First-principles data

According to HSE06 + one-dimensional multiphonon theory, a H–O defect pair (H<sub>i</sub>–O<sub>N</sub>) in β-Si<sub>3</sub>N<sub>4</sub> (P6<sub>3</sub>/m) (at the N site with 3 Si neighbors (average distance 1.73 Å), spin moment 0 μB in the +2 charge state and 1 μB in the +1 charge state) (remark: one charge is never the lowest (negative U); the pair isn't bound at some charges; the carrier changes its orbital on the way; from an extrapolated curve; near or past the s-wave limit, so it only shows fast capture; such values missed their lab check badly, and real capture can be far faster) has a direct MPE electron capture cross section at room temperature (initial charge +2) of 8.3e-14 cm², a direct MPE electron capture cross section at 150 K (initial charge +2) of 1.8e-13 cm², a direct MPE electron capture cross section at 450 K (initial charge +2) of 5.1e-14 cm², a C<sub>n</sub> (300 K, direct multiphonon capture, defect charge q = +2 before capture) of 1.1e-06 cm³/s and an activation energy of the electron capture cross-section near 300 K, charge state +2 of -0.03 eV. According to HSE06 + one-dimensional multiphonon theory, a substitutional Ti impurity in cubic C (Fd-3m) (N↑ − N↓ equivalent to 0 μB at q = 0 and 1 μB at q = -1) (remark: from an extrapolated curve; depends on where the coupling is taken; such values missed their lab check badly, and real capture can be far faster) has a direct MPE electron capture cross section at room temperature (initial charge 0) of 7.1e-17 cm², a direct MPE electron capture cross section at 150 K (initial charge 0) of 3.7e-17 cm², a direct MPE electron capture cross section at 450 K (initial charge 0) of 1.3e-16 cm², a C<sub>n</sub> (300 K, direct multiphonon capture, defect charge q = 0 before capture) of 1.2e-09 cm³/s and an activation energy of the electron capture cross-section near 300 K, charge state 0 of 0.04 eV. According to DD-r²SCAN + one-dimensional multiphonon theory with HSE06 coupling, F on O's site next to Li on Zn's site in InGaZnO4 (P2/m) (with its cations ordered, on the O site with 3 In + 1 Zn neighbours at a mean 2.12 Å, net spin 1 μB at charge +1 and 0 μB at charge 0, in a metastable form at charge +1) (remark: other routes probably dominate; such values missed their lab check badly, and real capture can be far faster) has a direct MPE electron capture cross section at room temperature (initial charge +1) of 1.9e-24 cm². According to DD-r²SCAN + one-dimensional multiphonon theory with HSE06 coupling, Na substituting for Al in alpha-Al<sub>2</sub>O<sub>3</sub> (N↑ − N↓ equivalent to 1 μB at q = -1 and 0 μB at q = -2) (remark: from an extrapolated curve; near or past the s-wave limit, so it only shows fast capture; such values missed their lab check badly, and real capture can be far faster) has a hole capture cross section by direct multiphonon emission at room temperature for the defect in charge state -2 of 1.2e-14 cm². At the r²SCAN + one-dimensional multiphonon theory with HSE06 coupling level, Tc substituting for Ti in rutile TiO<sub>2</sub> (N↑ − N↓ equivalent to 2 μB at q = +1 and 3 μB at q = 0) (remark: depends on the cell's size; other routes probably dominate; such values missed their lab check badly, and real capture can be far faster) shows a direct MPE electron capture cross section at room temperature (initial charge +1) of 4e-19 cm². According to HSE06 + one-dimensional multiphonon theory, a Cr–In defect pair (Cr<sub>i</sub>–In<sub>Si</sub>) in diamond cubic Si (Fd-3m) (N↑ − N↓ equivalent to 4 μB at q = +1 and 5 μB at q = 0) (remark: from an extrapolated curve; other routes probably dominate; such values missed their lab check badly, and real capture can be far faster) has a hole capture cross section by direct multiphonon emission at room temperature for the defect in charge state 0 of 5.7e-18 cm², a hole capture cross section by direct multiphonon emission at 150 K for the defect in charge state 0 of 2.2e-19 cm², a hole capture cross section by direct multiphonon emission at 450 K for the defect in charge state 0 of 3.4e-17 cm², a direct multiphonon hole capture coefficient at room temperature for the defect in charge state 0 of 8.9e-11 cm³/s and an E<sub>a</sub> of the hole-capture cross-section σ<sub>p</sub>(T) around 300 K (initial charge state q = 0) of 0.12 eV. According to HSE06 + one-dimensional multiphonon theory, a vacancy–C defect pair (V<sub>O</sub>–C<sub>O</sub>) in beta-Ga<sub>2</sub>O<sub>3</sub> (C2/m) (4-fold Ga-coordinated O site (mean distance 2.01 Å) and 3-fold Ga-coordinated O site (mean distance 1.87 Å), total magnetic moment 1 μB for q = -1 and 0 μB for q = -2, metastable configuration for q = -1) (remark: one charge is never the lowest (negative U); the carrier changes its orbital on the way; the host also self-traps holes; from an extrapolated curve; other routes probably dominate; such values missed their lab check badly, and real capture can be far faster) has a hole capture cross section by direct multiphonon emission at room temperature for the defect in charge state -2 of 2.4e-22 cm², a hole capture cross section by direct multiphonon emission at 150 K for the defect in charge state -2 of 3.9e-23 cm², a hole capture cross section by direct multiphonon emission at 450 K for the defect in charge state -2 of 2.9e-21 cm², a direct multiphonon hole capture coefficient at room temperature for the defect in charge state -2 of 1.5e-15 cm³/s and an E<sub>a</sub> of the hole-capture cross-section σ<sub>p</sub>(T) around 300 K (initial charge state q = -2) of 0.13 eV. According to DD-r²SCAN + one-dimensional multiphonon theory with HSE06 coupling, a vacancy–Al defect pair (V<sub>C</sub>–Al<sub>Si</sub>) in 4H-SiC (P6<sub>3</sub>mc) (on the hexagonal site of C and the quasi-cubic site of Si, magnetic moment 0 μB at charge +1 and 1 μB at charge 0, metastable configuration at charge +1) (remark: from an extrapolated curve; other routes probably dominate; such values missed their lab check badly, and real capture can be far faster) has a direct MPE electron capture cross section at room temperature (initial charge +1) of 9.7e-18 cm².